DFT results

The zirconium-tantalum pair (Zr(Hf)–Ta(Hf)) in ferroelectric orthorhombic HfO2 (charge 0, spin 1/2, about C1 symmetry, nucleus: O with 1 Ta at 2.02 Å, 1 Zr at 2.14 Å and 1 Hf at 2.15 Å, 2.02 Å from the atom with the most spin) was studied in DD-PBE0 on HSE06 geometries (remark: the electron may be partly the host's own), where its isotropic ¹⁷O hyperfine coupling a equals 3.71 MHz, its axial ¹⁷O hyperfine coupling b (A∥ = a + 2b) equals -2.71 MHz, its quadrupole coupling eQVzz/h of ¹⁷O equals 2.42 MHz and its net spin on the atom (in its Voronoi cell) equals 0.036 electrons.
Ag on Al's site in alpha-Al2O3 [R-3c] (charge +1, spin 1/2, about C1 symmetry, nucleus: O with 3 Al at 1.91 to 2.06 Å and 1 Ag at 2.00 Å, 2.0 Å from the atom with the most spin) was studied in r2SCAN on HSE06 geometries (remark: in a test radical the isotropic part was over 25% off the all-electron value), where its isotropic ¹⁷O hyperfine coupling a equals -14.4 MHz and its axial ¹⁷O hyperfine coupling b (A∥ = a + 2b) equals -6.22 MHz.